DFT-r2SCAN predicts that cubic Ir<sub>7</sub>Ga intermetallic [Fm-3m] has a density of states N(E) averaged over approximately E<sub>F</sub> ± 0.2 eV of 0.750 states/eV per atom.
DFT-r2SCAN gives orthorhombic Hf<sub>2</sub>ZrGa<sub>3</sub> intermetallic [Cmmm] (+2.25% biaxial strain parallel to (001)) a density of states N(E) averaged over approximately E<sub>F</sub> ± 0.2 eV of 0.641 states/eV per atom, a strain energy E<sub>s</sub> of 10.29 meV atom⁻¹ and a direction-averaged in-plane stress σ<sub>ip</sub> (positive for tension) of 3.888 GPa.
LAK gives alpha′-Ag3In [Pm-3m] (-0.5% uniaxial strain along [111]) a density of states N(E) averaged over approximately E<sub>F</sub> ± 0.2 eV of 0.315 states/eV per atom and a mean carrier speed at the Fermi energy of 12.24 10⁵ m/s.
DFT (LDA) gives tetragonal Ca<sub>2</sub>CdIn intermetallic [P4/mmm] a density of states N(E) averaged over approximately E<sub>F</sub> ± 0.2 eV of 0.571 states/eV per atom and a mean carrier speed at the Fermi energy of 5.755 10⁵ m/s.
r2SCAN+rVV10 predicts that monoclinic Ta<sub>5</sub>Co intermetallic [C2/m] has a density of states N(E) averaged over approximately E<sub>F</sub> ± 0.2 eV of 0.667 states/eV per atom.
DFT-PBEsol gives tetragonal MgInCu intermetallic [P4/nmm] (remark: doubtful) a density of states N(E) averaged over approximately E<sub>F</sub> ± 0.2 eV of 0.333 states/eV per atom.
r2SCAN+rVV10 predicts that CdNbPt2 [P4/mmm] has a density of states N(E) averaged over approximately E<sub>F</sub> ± 0.2 eV of 0.377 states/eV per atom and a mean carrier speed at the Fermi energy of 6.588 10⁵ m/s.
TM predicts that trigonal TiMo<sub>2</sub>SiC<sub>4</sub> [P3m1] has a density of states N(E) averaged over approximately E<sub>F</sub> ± 0.2 eV of 0.464 states/eV per atom.
HSEsol predicts that hexagonal SrAg<sub>2</sub>Sn<sub>3</sub> intermetallic [P6/mmm] has a density of states N(E) averaged over approximately E<sub>F</sub> ± 0.2 eV of 0.259 states/eV per atom, a Hill-averaged shear modulus G<sub>H</sub> of 18.98 GPa, a Hill Young's modulus E<sub>H</sub> of 51.41 GPa, an elastic stiffness coefficient c<sub>11</sub> of 98.09 GPa, an elastic stiffness coefficient c<sub>12</sub> of 38.29 GPa and an elastic stiffness coefficient c<sub>13</sub> of 32.62 GPa.
OFR2 gives tetragonal ScAuAg intermetallic [I4mm] a density of states N(E) averaged over approximately E<sub>F</sub> ± 0.2 eV of 0.361 states/eV per atom and a mean carrier speed at the Fermi energy of 5.534 10⁵ m/s.
DFT-r2SCAN predicts that monoclinic MgGe<sub>2</sub>HgTe<sub>4</sub> [P2/m] (using the MgSn<sub>2</sub>HgTe<sub>4</sub> cell parameters) has a density of states N(E) averaged over approximately E<sub>F</sub> ± 0.2 eV of 0.247 states/eV per atom.
r2SCAN+D3(BJ) gives tetragonal Sr<sub>2</sub>NbO<sub>4</sub> (strontium niobium oxide) [I4/mmm] (at 20 GPa) a density of states N(E) averaged over approximately E<sub>F</sub> ± 0.2 eV of 0.344 states/eV per atom.
rMS-RPBEl predicts that hexagonal SrAuBi intermetallic [P-6m2] has a density of states N(E) averaged over approximately E<sub>F</sub> ± 0.2 eV of 0.271 states/eV per atom and a mean carrier speed at the Fermi energy of 3.940 10⁵ m/s.
SCAN gives rhombohedral ordered BaGa<sub>0.5</sub>Al<sub>0.5</sub> [R3m] (+3% biaxial strain parallel to (0001)) a density of states N(E) averaged over approximately E<sub>F</sub> ± 0.2 eV of 0.534 states/eV per atom.
sX-LDA gives monoclinic CoPtSe<sub>4</sub> (cobalt platinum selenide) [P2/m] (uniaxial strain ∥ [010]: +3%) a density of states N(E) averaged over approximately E<sub>F</sub> ± 0.2 eV of 0.255 states/eV per atom.
N12 predicts that Be2Au [Fd-3m] (on the lattice of Be2Cu) has a density of states N(E) averaged over approximately E<sub>F</sub> ± 0.2 eV of 0.105 states/eV per atom, a free-carrier plasma energy averaged over all directions of 5.890 eV and an orientation-averaged ρλ product of 15.69 10⁻¹⁶ Ω m².